First-principles data

[r²SCAN] Au1 Pt1 Zn2 (P4/mmm): G = 34.5 GPa, E-modulus = 96.4 GPa, Poisson's ratio ν = 0.40, density = 14.5 g/cm^3, bulk modulus B = 158 GPa, universal elastic anisotropy (A_U) = 1.0
[r2SCAN+rVV10] Cs1 I6 Pu1 Y1 (P312): Y–I nearest-neighbor distance = 3.04 Å, Pu–I nearest-neighbor distance = 3.20 Å, Cs–I nearest-neighbor distance = 3.75 Å
[r²SCAN] La2Ni3RhAs4 (P-4m2): ω_p = 3.01 eV, √⟨v_F²⟩ = 4.01 ×10⁵ m/s, product of resistivity and mean free path = 26.7 ×10⁻¹⁶ Ω m², lowest free-carrier plasma energy = 2.58 eV, highest plasma frequency ω_p in any direction = 3.20 eV, ρ × λ (best axis) = 22.7 ×10⁻¹⁶ Ω m²
[r2SCAN+rVV10] La3 N1 Se3 (P2_1/c): electron density-of-states effective mass = 1.3 m₀, N_c at 300 K = 3.7e+19 cm^-3, energy difference between the first and second conduction bands = 0.00 eV, effective mass (holes) = 1.8 m₀, valence-band density-of-states effective mass = 3.8 m₀, N_v at 300 K = 1.9e+20 cm^-3
[HSE] Cl6 K2 Na1 U1 (P2_1/c): calculated energy band gap = 3.3 eV
[r²SCAN] SrCu3 (Pmmn): ΔE_f = 0.0 eV/atom
[r²SCAN] CuBSeS (Cc): electron density-of-states effective mass = 0.46 m₀, N_c at 300 K = 7.8e+18 cm^-3, energy difference between the first and second conduction bands = 1.11 eV, effective mass (holes) = 0.49 m₀, valence-band density-of-states effective mass = 0.66 m₀, N_v at 300 K = 1.3e+19 cm^-3
[r2SCAN+U shifted to the HSE06 gap] RaCo2(PO4)2·H2O (C2): refractive index extrapolated to infinite wavelength = 1.69, electronic dielectric constant = 2.85, RI at 589 nm = 1.70, double refraction at long wavelengths = 0.018, optical anisotropy Δn (589 nm) = 0.019, Abbe number V_d = 59
[r2SCAN+U] Fe1 In1 La2 O6 (P2_1/c): calculated energy band gap = 2.5 eV
[r²SCAN] Cu3 Rh2 Sr1 (Cmcm): number of electrons in occupied 4d states per Rh atom = 8.5, occupied Rh 4d band center relative to the Fermi level = -2.49 eV, number of electrons in occupied 3d states per Cu atom = 9.8, occupied Cu 3d band center relative to the Fermi level = -2.81 eV
[r²SCAN] Ca3 Ga1 In2 Mg3 (P-62m): Mg–Ga nearest-neighbor distance = 2.86 Å, Mg–In nearest-neighbor distance = 3.11 Å, Ca–Ga nearest-neighbor distance = 3.22 Å
[HSE] As1 Pd1 S1 (Pmn2_1): calculated energy band gap = 0.0 eV
[r2SCAN+U+rVV10] CoTiI6 (C2/m): energy above the ground-state hull = 25 meV atom⁻¹, density = 5.06 g/cm^3, energy of formation including the spin-orbit interaction = -0.535 eV/atom
[r2SCAN shifted to the HSE06 gap] LuAM (P2_1/c): refractive index extrapolated to infinite wavelength = 1.84, electronic dielectric constant = 3.38, RI at 589 nm = 1.86, double refraction at long wavelengths = 0.020, optical anisotropy Δn (589 nm) = 0.021, Abbe number V_d = 53
[r²SCAN] Ga5 O14 Y3 Zr1 (P321): number of electrons in occupied 4d states per Y atom = 1.1, barycentre of the filled part of the Y 4d band referenced to the valence band edge E_v = -2.21 eV, number of electrons in occupied 4s states per Ga atom = 0.5, barycentre of the filled part of the Ga 4s band referenced to the valence band edge E_v = -5.11 eV, number of electrons in occupied 4p states per Ga atom = 0.8, barycentre of the filled part of the Ga 4p band referenced to the valence band edge E_v = -3.02 eV
[r²SCAN] As2 Cu1 Lu1 (P4/nmm): ⟨q_Bader⟩(Lu) = 1.73 e, ⟨q_Bader⟩(Cu) = 0.11 e, ⟨q_Bader⟩(As) = -0.92 e
[r2SCAN+U] Cl6 Fr2 Pu1 (P-3m1): number of electrons in occupied 6d states per Pu atom = 2.3, number of electrons in occupied 5f states per Pu atom = 4.8, barycentre of the filled part of the Pu 5f band referenced to the valence band edge E_v = -1.43 eV, number of electrons in occupied 3p states per Cl atom = 5.4, barycentre of the filled part of the Cl 3p band referenced to the valence band edge E_v = -1.27 eV
[r2SCAN+SOC] Br1 S1 Y1 (Pmmn): spin-orbit split-off energy = 0.17 eV, valence-band spin splitting = 0.00 meV, spin-splitting coefficient α_VB = 0.00 eV Å, conduction band spin-splitting energy = 0.00 meV, SOC-induced spin-splitting parameter α (conduction band) = 0.00 eV Å
[r²SCAN] Ag1 Al3 Y1 (I-4m2): ω_p = 4.09 eV, √⟨v_F²⟩ = 7.78 ×10⁵ m/s, product of resistivity and mean free path = 24.3 ×10⁻¹⁶ Ω m², lowest free-carrier plasma energy = 3.13 eV, highest plasma frequency ω_p in any direction = 4.49 eV, ρ × λ (best axis) = 21.5 ×10⁻¹⁶ Ω m²
[r2SCAN+rVV10] Cs2MgSiS4 (Fddd): absolute value of eQV_zz/h at the magnesium nucleus = 4.94 MHz, highest Mg NQR frequency = 1.47 MHz, principal EFG component V_zz at the Si site = -0.21 ×10²¹ V/m², EFG asymmetry parameter η at the Si site = 0.48, principal EFG component V_zz at the S site = 10.5 ×10²¹ V/m², EFG asymmetry parameter η at the S site = 0.20
[r2SCAN+U] Cl1 Cu1 H6 N1 O6 Se2 (Pnma): net spin moment = 0.0 μB per atom
[r²SCAN] KRhPu2S4 (Cmcm): net spin moment = 0.0 μB per atom
[r2SCAN+rVV10] Ba3 Se2 Te1 (Immm): volume = 38 A^3/atom
[r²SCAN] Ca1 Ga2 Mg2 (C2/m): imaginary part of the interband dielectric function at 3 eV = 13, imaginary part of the interband dielectric function at 5 eV = 4.4